DFT results

With r²SCAN, we obtain for Cr3AsN in I4/mcm a partial DOS of Cr 3d states at E_F per eV and Cr atom of 0.77, a partial DOS of As 4s states at E_F per eV and As atom of 0.010, a partial DOS of As 4p states at E_F per eV and As atom of 0.14 and a partial DOS of N 2p states at E_F per eV and N atom of 0.081.
With r2SCAN+U+rVV10, we obtain for TlCrBrCl2 in P4/mmm a V/N of 25.3 Å³/atom.
With r2SCAN+U, we obtain for K2Mn(OH)6 in R-3 an electron effective mass m_n* (density of states) of 6.2 m0, an electron effective density of states (Nc) at room temperature of 3.9e+20 per cm³, a separation between the lowest conduction band and the next one of the same spin of 0.05 eV, a hole effective mass m_p* of 25 m0, a hole DOS mass m_dh of 26 m0 and an effective valence band density of states (300 K) of 3.3e+21 per cm³.
With r2SCAN+rVV10, we obtain for BaTe2F10 in C2/c a m_e* of 1.40 m0.